Simulation summary

calcium orthovanadate in P21/c | hybrid DFT (HSE06) | calculated least direct gap: 5.38 eV | density: 2.77 g/cm³ | energy above competing phases: 64 meV/atom [measured: Ca3V2O8 (II, trigonal, R3c): density = 3.177 g/cm³ (X-ray); Ca3V2O8 (R3c): optical gap = 3.5 eV (fundamental absorption boundary, optical absorption)]
Mg5ZnSb2As2 in P3m1 | hybrid DFT (HSE06) | calculated least direct gap: 1.14 eV
calcium peroxide in Immm | hybrid DFT (HSE06) | calculated least direct gap: 4.63 eV
CaHf(BO3)2 in R-3 | hybrid DFT (HSE06) | calculated least direct gap: 6.98 eV
magnesium silver antimonide in P-43m | DFT (r2SCAN) | calculated least direct gap: 0.69 eV
Tl2CdSiTe4 in I-42m | DFT (r2SCAN) | calculated least direct gap: 1.06 eV
Li3UO3N in C2/m | DFT (r2SCAN) | calculated least direct gap: 1.58 eV
B8AsP in R3m | hybrid DFT (HSE06) | calculated least direct gap: 2.46 eV
Be2SiS4 in I-42m | hybrid DFT (HSE06) | calculated least direct gap: 3.82 eV | density: 2.43 g/cm³ | energy above competing phases: 61 meV/atom
silver indium selenide in Cmmm | r2SCAN+rVV10 | calculated least direct gap: 0.21 eV [measured: AgInSe2 (chalcopyrite, I-42d): band gap = 1.24 eV]
GdTa3O6 in P6322 | hybrid DFT (HSE06) | calculated least direct gap: 2.36 eV | calculated band gap with spin-orbit coupling: 1.96 eV
Ag2TaNbO6 in R3 | DFT (r2SCAN) | calculated least direct gap: 2.40 eV
magnesium orthogermanate in I-42d | hybrid DFT (HSE06) | calculated least direct gap: 5.16 eV [measured: Mg2GeO4 (spinel, Fd-3m): optical gap = 5.1 eV (film, spectroscopic ellipsometry)]
Na2BaW2O8 in R-3 | hybrid DFT (HSE06) | calculated least direct gap: 6.85 eV | calculated band gap with spin-orbit coupling: 6.65 eV
Cs3NaAg2Si3Te9 in P213 | hybrid DFT (HSE06) | calculated least direct gap: 2.30 eV
Cs2Li2SnO4 in P-1 | hybrid DFT (HSE06) | calculated least direct gap: 4.36 eV | calculated band gap with spin-orbit coupling: 4.33 eV | density: 4.64 g/cm³ | energy above competing phases: 7 meV/atom
2H-tungsten ditelluride | hybrid DFT (HSE06) | calculated least direct gap: 1.47 eV | density: 8.93 g/cm³ [measured: WTe2 (Pmn21): density = 9.43 g/cm³]
ZnGaAsS in R3m | hybrid DFT (HSE06) | calculated least direct gap: 1.85 eV | density: 4.66 g/cm³
NiPtS2 in Pmna | r2SCANh | calculated least direct gap: 1.21 eV | density: 7.72 g/cm³ | energy above competing phases: 84 meV/atom
BaMgCdAs2 in Cmme | HSE06+D3 | calculated least direct gap: 0.93 eV | calculated band gap with spin-orbit coupling: 0.57 eV | density: 5.75 g/cm³ | energy above competing phases: 33 meV/atom
Ca3Cu2Zn2P4 in P-3m1 | hybrid DFT (HSE06) | calculated least direct gap: 1.13 eV
NdCrS3 in Pnma | hybrid DFT (HSE06) (remark: 4f levels left out) | calculated least direct gap: 1.02 eV | calculated band gap with spin-orbit coupling: 1.00 eV
Ge15Si3Se28S8 in P222 | HSEsol | calculated least direct gap: 2.12 eV | calculated band gap with spin-orbit coupling: 1.92 eV | density: 2.72 g/cm³ | energy above competing phases: 52 meV/atom
CdZnSb3As in P21/c | hybrid DFT (HSE06) | calculated least direct gap: 0.97 eV
LaCu3Sc2O6 in P-62m | DFT (r2SCAN) | calculated least direct gap: 2.21 eV
CsIn3Te4 in C2/c | HSEsol | calculated least direct gap: 1.57 eV | calculated band gap with spin-orbit coupling: 1.46 eV | density: 5.07 g/cm³ | energy above competing phases: 65 meV/atom
BaSrBiI in R3m | hybrid DFT (HSE06) | calculated least direct gap: 1.67 eV
Tl2BaSnTe4 in Pnma | hybrid DFT (HSE06) | calculated least direct gap: 1.29 eV | calculated band gap with spin-orbit coupling: 1.21 eV
orthorhombic perovskite HoGaO3 | hybrid DFT (HSE06) (remark: 4f levels left out) | calculated least direct gap: 5.75 eV
SrIn2SbAs in P-3m1 | HSE06+D3 | calculated least direct gap: 0.14 eV | density: 5.78 g/cm³
TlTaO3 in R-3 | hybrid DFT (HSE06) | calculated least direct gap: 4.81 eV | calculated band gap with spin-orbit coupling: 3.74 eV | density: 6.99 g/cm³ | energy above competing phases: -70 meV/atom
Li4CoCuN2 in P6/mmm | hybrid DFT (HSE06) | calculated least direct gap: 0.61 eV